Crystal, Symmetry, System, Theory, Remark, Result
second intermediate of Si-O bond breaking in the aqueous etching of SiO2 by H2SO4 (modeled with the Si(OSiH3)2F-OSiH3 cluster), -, "3 further explicit waters, etchant at 1 mol/L, its parts already together, associative path; at this point: adduct", ωB97M-V/SMD//B3LYP-D4, -, Si–O(leaving group) Wiberg bond index 0.38; IAO net charge q(Si) of the central atom 1.92 e; leaving O atom charge (IAO) -0.83 e
ferroelectric LiTaO3, R3c, "P on Li's site, with the pure elements as reservoirs", rev-vdW-DF2 with HSE06 band edges, not checked against measurements, energy of defect formation with the Fermi level at the gap centre 1.06 eV; equilibrium charge state for a mid-gap Fermi level 4 e
"a-HfO2 surface, no adsorbates", -, "etch step (*Br)2(*O)2HfBr2 → the surface without it + HfBr4(g) (HfBr4 leaving; once the site has reacted with 4 HBr), periodic surface cell, 1.19 nm² in area", r2SCAN+rVV10, not checked against measurements; one patch of a glass that a learned potential made; other bonds change too, reaction energy with the separated products as the final state 2.34 eV; desorption energy of the product molecule 1.98 eV
bare TiN(100), -, "reaction Ru(EtCp)2 → C14H17Ru* + H* (by C-H scission, on the surface's metal atoms; Ru(EtCp)2 = bis(ethylcyclopentadienyl)ruthenium) at a full inhibitor layer of 1,3-dimethylimidazol-2-ylidene (bound by IMe → C5H7N2* + ½ H2; 3.4 per nm²), less one molecule per cell,, 1.78 nm² cell, gas at 10 Pa", transition-state theory on r2SCAN+rVV10, not checked against measurements; a higher saddle may lie on the way; an unconfirmed saddle; other bonds change too; with estimated vibrations, log10 of the backward rate constant (s⁻¹) at 250 °C 5.5
CuAu-I ordered In0.5Ga0.5As, P-4m2, "substitutional platinum on the gallium site (Pt_Ga), total spin moment of 1 μB in the 0 charge state and 0 μB in the -1 charge state", HISS, -, total mass-weighted distortion ΔQ (0/-1) 4.08 amu^½ Å; largest atomic displacement between the 0 and -1 charge states 0.19 angstrom
"P-doped Si3Ge (P-4m2, 2.08% of Si sites substituted, 7.5×10²⁰ cm⁻³)", -, "ordered alloy, periodic array of neutral dopants, site beside 4 Si, at the undoped r2SCAN lattice, site symmetry -42m, no spin-orbit coupling", TASK on r2SCAN geometries, "not checked against measurements; another form is close in energy, and other methods may prefer it", "electron–dopant coupling strength (RMS matrix element × cell volume, Δk = 0.57 Å⁻¹, 0.21 eV from the CB edge) 25 eV Å³"
monoclinic gallium oxide, -, "substitutional antimony on the gallium site (Sb_Ga), octahedral Ga site, +2 charge state, free-carrier scattering neglected, defect concentration 1×10²⁰ cm⁻³, directionally averaged", r2SCAN + T-matrix and Boltzmann transport, this method missed its lab check on dopants that give free carriers; the defect's scattering is probably a little low, phonon heat conductivity at a temperature of 200 K 27.1 W/m·K; phonon heat conductivity at a temperature of 400 K 12.5 W/m·K; phonon heat conductivity at a temperature of 600 K 8.21 W/m·K
GaAs (F-43m) with Si on 1.56% of the As sites (3.4×10²⁰ cm⁻³), -, "periodic array of neutral dopants, at the undoped r2SCAN lattice, no spin-orbit coupling", r2SCAN, not checked against measurements, calculated undoped host band gap 0.925 eV